Simulation summary

formula  space group  case  method  result
trigonal CdZn$_{2}$Se$_{3}$ (11-20)  P3m1  8.2 Å film  r2SCAN  surface energy σ 0.35 J/m²
CaTiO3  R-3  (10-11) surface, 8.7 Å film  LDA  VBM depth below vacuum 5.09 eV